First-principles data

PBE predicts that antiperovskite Ca₃NBi in #221 has a min. optical phonon freq. at Γ (imag. as negative) of 95.64 1/cm.

r2SCAN gives GaAlP2 in P-4m2 (at 1.5 GPa) a mean atomic volume of 20.1 Å³/atom.

PBE predicts that PbZrNAs in #156 has a density of states N(E) averaged over approximately E_F ± 0.2 eV of 0.415 states/eV per atom and a ⟨v_F⟩ of 6.929 10⁵ m/s.

PBE gives Al5Ga3N8 in P-4 a cell parameter a of 4.455 Å, a c lattice constant of 8.913 Å, a volumetric mass density of 4.282 g/cc, an average distance from each atom to its closest neighbor of 1.916 Å, a d_min(Al–first shell) of 1.901 Å and a longest center-to-vertex distance in the Al coordination polyhedron of 1.911 Å.

PBEsol predicts that CsPbBr₂I in #123 (-0.8% strain applied along the [110] axis) (remark: without LO-TO splitting) has a highest-frequency Γ mode without LO–TO splitting of 91 1/cm.

PBE gives Ni₃Cu₃Sn₂ in #25 a density of states N(E) averaged over approximately E_F ± 0.2 eV of 0.571 states/eV per atom.

PET-OMAD-S (machine-learned potential) predicts that chalcopyrite CuBS₂ (biaxially strained by -1.2% in the (001) plane) has a mean atomic volume of 13.6 Å³/atom.

PBEsol gives SnBi in #119 (biaxially strained by +2.4% in the (100) plane) a min. optical phonon freq. at Γ (imag. as negative) of 35.53 1/cm.

PBEsol gives Ti₂CdSi in #47 a min. optical phonon freq. at Γ (imag. as negative) of 116.6 1/cm.

PBE predicts that ordered Hf₀.₂₅Zr₀.₇₅Si in #25 has a volumetric mass density of 6.447 g/cc, an average distance from each atom to its closest neighbor of 2.725 Å, a cell parameter a of 3.921 Å, a b-axis length of 7.555 Å, a c lattice constant of 4.909 Å and a mean distance between the zirconium site and the 12 closest atoms of 2.991 Å.

HSE06@PBE gives an ultrathin sheet of Bi₂S₃ (in-plane strain: +3.6%, biaxial) a calculated band gap E_g of 1.38 eV.

PBE0 predicts that ordered AlP₀.₅As₀.₅ in #6 has a calculated band gap E_g of 2.64 eV.